Computed values

formula	space group	case	method	remark	result
Ga2Pd7Sc	I4/mmm	lithium-on-palladium substitution (LiPd) (4-fold site), x_Li = 14.3%	GGA-PBEsol	-	average DOS within approximately ±0.4 eV of the Fermi level 0.332 states/eV per atom
Al5RuW2	P4/mmm	germanium-on-aluminum substitution (GeAl) (next to 8 Al and 4 W), 1 out of 20	HSE	-	average DOS within approximately ±0.4 eV of the Fermi level 0.411 states/eV per atom
Cr5MnSi2	P-4m2	neutral antisite silicon on the chromium sublattice (SiCr) (site 2 of 2), 32-atom simulation cell	SG4	-	average DOS within approximately ±0.4 eV of the Fermi level 0.794 states/eV per atom
Y2Ni4AlSi3	C222	Bi substituting for Si (4-fold site), 1 in 9	v2-sregTM	-	average DOS within approximately ±0.4 eV of the Fermi level 0.586 states/eV per atom
BiO6Ru2Sc	R3	magnesium-on-scandium substitution (MgSc), 1 out of 4	BEEF-vdW	doubtful: the average over energy may be far from the value at the Fermi level itself, and can even change the other way	average DOS within approximately ±0.4 eV of the Fermi level 0.716 states/eV per atom
Ir3Mg2Zr	Cmmm	-	optB88-vdW	-	average DOS within approximately ±0.4 eV of the Fermi level 0.285 states/eV per atom
AsHfRh	Pnma	-	r2SCAN+D3(BJ)	-	average DOS within approximately ±0.4 eV of the Fermi level 0.213 states/eV per atom
AuSb2Sn	I-42d	neutral antimony vacancy defect (VSb), 32-atom simulation cell	DFT-LDA	-	average DOS within approximately ±0.4 eV of the Fermi level 0.507 states/eV per atom
HfInN2	P4/nmm	-	BEEF-vdW	-	average DOS within approximately ±0.4 eV of the Fermi level 0.185 states/eV per atom
Co21Ga2B6	Fm-3m	-	optB88-vdW	-	average DOS within approximately ±0.4 eV of the Fermi level 1.222 states/eV per atom; spin polarization near the Fermi level -33.41 %; highest spin moment of any atom 1.382 μB
Al4Ca2CuPt3	P-4m2	neutral aluminum vacancy defect (VAl) (site 1 of 3), 30-atom simulation cell	vdW-DF3-opt1	-	average DOS within approximately ±0.4 eV of the Fermi level 0.474 states/eV per atom
Ba2BiNRh	P4/mmm	-	HSE	-	average DOS within approximately ±0.4 eV of the Fermi level 0.290 states/eV per atom